First-principles data

[MACE-MPA-0 (machine-learned potential)] Cd5SSe4 (I-4), neutral Cu interstitial, 30-atom cell, from the pure elements: E_form = 1.28 eV